First-principles data

Within r2SCAN meta-GGA, VHfAgO₅ in C2/c is found to have a m_e* (DOS) of 1.7 m_e, a N_C (300 K) of 5.6e+19 cm⁻³, an energy separation to the next conduction band of 0.16 eV, a m_h of 6.3 m_e, a DOS effective mass m*_DOS (holes) of 9.8 m_e and an effective density of states at the valence band edge at 300 K of 7.7e+20 cm⁻³. Within r2SCAN meta-GGA, LaScCo10 in Pmmm is found to have a nearest-neighbour Co–Co distance of 2.36 angstrom, a nearest-neighbour bond length d(Sc–Co) of 2.56 angstrom and a nearest-neighbour bond length d(La–Co) of 3.00 angstrom. Co2FeS4 in P4122 was studied in r2SCAN meta-GGA, where its total magnetic moment per atom equals 0.29 μB per atom. Within r2SCAN meta-GGA, Au₅MgSr in I-4m2 is found to have an Au 5d electron count per atom (filled states) of 9.8 and a band center ε_5d − E_F of occupied Au states of -4.47 eV. Within r²SCAN+rVV10, ZnY₅Te₄ in I4/m is found to have a mean Bader atomic volume of yttrium of 17.4 Å3, a mean Bader atomic volume of zinc of 35.6 Å3 and a mean Bader atomic volume of tellurium of 40.3 Å3. Within r2SCAN meta-GGA, Ru₅MoZr₆ in Cmmm is found to have a bulk modulus K of 186 GPa. Within r²SCAN+rVV10, Na₄PoS in I4₁/amd is found to have a m_e* (DOS) of 0.23 m_e, a N_C (300 K) of 2.7e+18 cm⁻³, an energy separation to the next conduction band of 1.08 eV, a m_h of 5.5 m_e, a DOS effective mass m*_DOS (holes) of 10 m_e and an effective density of states at the valence band edge at 300 K of 8e+20 cm⁻³. AlZn₂Au₄Y in R-3m was studied in r2SCAN meta-GGA, where its average volume per atom equals 18.1 Å^3/atom. V₃IrO₉ in C2/c was studied in r²SCAN+U, where its E_above_hull equals 17 meV per atom, its ρ equals 4.07 g/cc and its formation energy with SOC equals -2.037 eV per atom. ordered Mg₀.₅Zn₁.₅Cu in Cmcm was studied in r2SCAN meta-GGA, where its mean Bader charge on magnesium atoms equals 1.54 e, its mean Bader charge on copper atoms equals -0.66 e and its mean Bader charge on zinc atoms equals -0.07 e. Within r2SCAN meta-GGA, ScTl₂CsF₆ in P2₁/c is found to have an E_above_hull of 21 meV per atom, an E_coh of 4.50 eV per atom, a ρ of 5.69 g/cc and a formation energy with SOC of -3.048 eV per atom. Ga₃Pt₄TaCa₂ in P-4m2 was studied in r2SCAN meta-GGA, where its D(E_F) equals 0.49 per eV per atom. Ta₂CaF₁₁ in Ibam was studied in r2SCAN meta-GGA, where its charge-current spin polarization P_j equals 100 %. Within r2SCAN meta-GGA, Cu₃Pd₂Ni in P-1 is found to have a mean Bader atomic volume of nickel of 11.2 Å3, a mean Bader atomic volume of palladium of 15.3 Å3 and a mean Bader atomic volume of copper of 11.2 Å3. Within r2SCAN meta-GGA, Au₃Sb in Pnma is found to have a density of states at the Fermi level with spin-orbit coupling of 0.33 per eV per atom. LiInC₂O₆ in R-3 was studied in r2SCAN meta-GGA, where its formation energy equals -1.75 eV per atom. Within r²SCAN+rVV10, C₇H₁₁NO₄S in P-1 is found to have an effective hole mass along a direction 10 degrees from the crystallographic b axis of 2.3 m_e, a hole effective mass at 13° from the c axis of 12 m_e and a hole effective mass m_h* at 3° from the (100) normal of 50 m_e. Al₆PdMg₂ in P-3m1 was studied in r2SCAN meta-GGA, where its electric field gradient (EFG) V_zz at magnesium nuclei equals 0.78 ×10²¹ V/m², its electric field gradient asymmetry η at the magnesium nucleus equals 0.00, its size of the Mg NMR quadrupolar coupling C_Q equals 3.77 MHz, its highest pure quadrupole resonance frequency of magnesium equals 1.13 MHz, its electric field gradient (EFG) V_zz at palladium nuclei equals -2.88 ×10²¹ V/m² and its electric field gradient asymmetry η at the palladium nucleus equals 0.00. Within r²SCAN+rVV10, C12H13BrO2 in C2 is found to have a mean Bader atomic volume of carbon of 9.0 Å3, a mean Bader atomic volume of hydrogen of 6.4 Å3, a mean Bader atomic volume of oxygen of 15.7 Å3 and a mean Bader atomic volume of bromine of 37.2 Å3. Within r²SCAN+rVV10, In₂CaTlBr₅ in Cmc2₁ is found to have a Tl 6s electron count per atom (filled states) of 1.9, a centroid of the occupied Tl 6s PDOS (E_VBM = 0) of -4.51 eV, a Tl 6p electron count per atom (filled states) of 0.8, an In 5s electron count per atom (filled states) of 1.9, a centroid of the occupied In 5s PDOS (E_VBM = 0) of -2.56 eV and an In 5p electron count per atom (filled states) of 0.9. Zn₂Ru₂YC in P4/mmm was studied in r2SCAN meta-GGA, where its mean Bader charge on yttrium atoms equals 1.79 e, its mean Bader charge on ruthenium atoms equals -0.13 e, its mean Bader charge on zinc atoms equals -0.21 e and its mean Bader charge on carbon atoms equals -1.10 e. Within r2SCAN meta-GGA, Pt₃NdB in P4mm is found to have a Re(ε) at 633 nm of 2.4 and an ε_2 at 633 nm of 36. AuAgCl₂ in C2/m was studied in r²SCAN+rVV10, where its nearest-neighbour bond length d(Au–Cl) equals 2.29 angstrom and its nearest-neighbour bond length d(Ag–Cl) equals 2.69 angstrom. Within r2SCAN meta-GGA, Rh₂MnW in I4/mmm is found to have a ρ × λ (worst axis) of 28.1 ×10⁻¹⁶ Ω m². CuPd₂Mg₄ in R-3m was studied in r2SCAN meta-GGA, where its reflectivity for light of wavelength 450 nm equals 59 %, its reflectivity for light of wavelength 550 nm equals 77 %, its reflectivity for light of wavelength 633 nm equals 83 % and its reflectivity for light of wavelength 650 nm equals 83 %. BiY₅ in Cmmm was studied in r2SCAN meta-GGA, where its relative change in magnetic moment per unit volumetric strain, (dM/M)/(dV/V) equals 0.75 and its modulus of hydrostatic compression equals 44.5 GPa. Mo3N2 in R-3c was studied in r2SCAN meta-GGA, where its size of the N NMR quadrupolar coupling C_Q equals 0.106 MHz and its highest pure quadrupole resonance frequency of nitrogen equals 0.079 MHz. Within r2SCAN meta-GGA, Sc5Ga in Cm is found to have a nearest-neighbour bond length d(Sc–Ga) of 2.83 angstrom. Ba₅O₁₃P₃ in P6₃/m was studied in r2SCAN meta-GGA, where its mean Bader atomic volume of barium equals 24.5 Å3, its mean Bader atomic volume of phosphorus equals 2.9 Å3 and its mean Bader atomic volume of oxygen equals 17.0 Å3. Within r2SCAN meta-GGA, ScIr5 in Cmmm is found to have a D(E_F) of 0.82 per eV per atom. Within r2SCAN meta-GGA, CoTi₃N in Cmcm is found to have a L* value of 76, an a* coordinate in CIELAB color space of 2, a b* (CIELAB color) of 0.00 and a CIELAB chroma of 2. Pt₂EuLaGe₄ in Amm2 was studied in r2SCAN meta-GGA, where its D(E_F) equals 0.54 per eV per atom.